1. H-covered Si(001)-2×1, reaction Si2H6(g) + H* → Si2H5* + H2(g) (exchange with a surface group; the molecule's Si atom gives one of its own H atoms to the leaving group, and takes the surface's) at a surface Si atom, 2.36 nm² cell: transition-state theory on rev-vdW-DF2//r2SCAN+rVV10 (remark: not checked against measurements) lg(k/s⁻¹), adsorbed state → TS, at 800 °C 4.5
2. alpha-quartz SiO₂ in P3₂21, #154, sodium interstitial, net magnetization 1 μB (q = 0), 0 μB (q = -1), metastable geometry for q = 0: DD-r2SCAN (remark: one charge is never the lowest (negative U)) mass-weighted structural difference ΔQ = (Σ m_i ΔR_i²)^½ between charge states 0 and -1 8.05 amu^½ Å, max. atomic displacement, 0/-1 0.55 Å
3. Si-N cleavage reaction in the SiN_x wet etch by aqueous H₃PO₄ (model cluster Si(NH₂)₂F-NHSiH₃), 2 additional explicit water molecules, 1 M etchant, associative mechanism: PBE0-D3(BJ)/SMD//B3LYP-D4 (remark: this method missed its lab check) Gibbs free energy of the reactant complex relative to the separated reactants at 25 °C -7.3 kJ/mol, Gibbs free energy change at 25 °C from the separated reactants to transition state 1 (Si-O bond-forming step) 2.8 kJ/mol, relative free energy ΔG of the adduct IM1 at 25 °C (separated reactants taken as zero) -44.8 kJ/mol, ΔG(TS2, 2 H transfers) vs. separated reactants at 25 °C -39.2 kJ/mol, ΔG of the second intermediate vs. separated reactants (adduct, 25 °C) -65.8 kJ/mol, Gibbs energy ΔG of transition state 3 (silicon–oxygen bond formation) at 25 °C with respect to the reactants at infinite separation -42.7 kJ/mol
4. the aqueous cleavage of the Si-N bond of SiF3-N(SiH3)2 (a cluster model of silicon nitride) by H3PO4, 3 further explicit waters, etchant at 1 mol/L, associative path: ωB97M-V/SMD//B3LYP-D4 (remark: this method missed its lab check) product complex (PC) electronic energy relative to infinitely separated reactants -83.5 kJ/mol
5. wurtzite AlN in P6₃mc, #186, tungsten interstitial, uncharged: PBEsol (remark: from a small supercell, whose images affect the defect strongly) d_W–N (3 nearest N) 2.18 Å, W–N bond-stretching stiffness for each of the 3 N atoms closest to W 13.4 eV/Å², d_W–Al (3 nearest Al) 2.29 Å, W–Al bond-stretching stiffness for each of the 3 Al atoms closest to W 15.6 eV/Å², W–N distance (4th to 6th nearest N atoms) 2.31 Å, radial spring constant between tungsten and the 4th to 6th closest nitrogen atoms 5.6 eV/Å²
6. β-Si₃N₄, antimony substituting for nitrogen, N site with 3 Si ligands, mean bond length 1.74 Å, net spin moment 0 μB when the charge is +2 and 1 μB when it is +1, metastable geometry at charge +2: r²SCAN (remark: it has rearranged away from the named sites; one charge is never the lowest (negative U); such values missed their lab check) energy released on relaxing charge state +2 from the equilibrium geometry of charge state +1 to its own 1.20 eV, HR factor, q = +2, starting at the q = +1 geometry 29, ħω_eff, charge state q = +2, along the +2/+1 configuration coordinate 36 meV, energy released on relaxing charge state +1 from the equilibrium geometry of charge state +2 to its own 1.19 eV, HR factor, q = +1, starting at the q = +2 geometry 29, ħω_eff, charge state q = +1, along the +2/+1 configuration coordinate 36 meV
7. reaction Ir(O)H₂(g) + e⁻ → IrH₂(g) + O⁻(g): B2GP-PLYP-D3(BJ)//ωB97X-D3(BJ) (remark: not checked against measurements) thermodynamic energy threshold E_thr at 0 K 3.32 eV
8. orthorhombic barium copper phosphide BaCu₂P₄ in Fddd, #70, r2SCAN-relaxed structure, a < b < c: PBEsol Sharvin conductance per unit area through the (111) plane 0.119 ×10¹⁵ S/m²